crystal	symmetry	case	method	remark	axial ⁹¹Zr hyperfine coupling b (A∥ = a + 2b) [MHz]
monoclinic zirconium(IV) oxide	P2$_1$/c	F-H pair (F$_\text{i}$–H$_\text{i}$), charge -1, spin 1/2, about C1 symmetry, nucleus: Zr with 7 O at 2.06 to 2.28 Å, 3.34 Å from the atom with the most spin	r²SCAN on HSE06 geometries	hardly checked against measurements for such a metal; this charge is never the stable one; the orbital term is left out, and may be large; the isotropic part lacks core polarization; in a test radical the isotropic part was over 25% off the all-electron value	-1.12